At the DFT-r2SCAN level, Zr₆TiGa₂ (P6̄2m, No. 189) shows an interband ε2 (0.5 eV) of 80, an interband ε2 (0.75 eV) of 47, an interband ε2 (1 eV) of 38, an interband ε2 (1.25 eV) of 36, an interband ε2 (1.5 eV) of 30 and an interband ε2 (2 eV) of 22. At the DFT-r2SCAN level, Ag2Zn3Al4 (P3m1) shows an interband ε2 (0.5 eV) of 262, an interband ε2 (0.75 eV) of 193, an interband ε2 (1 eV) of 108, an interband ε2 (1.25 eV) of 79, an interband ε2 (1.5 eV) of 47 and an interband ε2 (2 eV) of 18. At the DFT-r2SCAN level, CaMg2Zn2Ga2 (R-3m) shows an interband ε2 (3 eV) of 18 and an interband ε2 (5 eV) of 4.5. According to DFT-r2SCAN, Th₂BeC₂ (I4/mmm, No. 139) has an interband ε2 (0.5 eV) of 23, an interband ε2 (0.75 eV) of 15, an interband ε2 (1 eV) of 7.5, an interband ε2 (1.25 eV) of 6.7, an interband ε2 (1.5 eV) of 9.1 and an interband ε2 (2 eV) of 9.0.